{"formula": "TiAl", "sg": "P4/mmm", "case": "L10 structure, in compression along [110], other stresses relaxed", "xc": "r2SCAN", "remark": "past the first instability in r2SCAN", "shortest Ti–Ti bond length at peak stress among bonds present in the unstrained crystal [Å]": 1.97, "length of the longest original Ti–Ti bond at the stress maximum [Å]": 2.94, "shortest Al–Al bond length at peak stress among bonds present in the unstrained crystal [Å]": 1.97, "length of the longest original Al–Al bond at the stress maximum [Å]": 2.94, "d_min(Ti–Al) at peak stress (neighbor pairs of the unstrained lattice) [Å]": 2.88, "length of the longest original Ti–Al bond at the stress maximum [Å]": 2.88}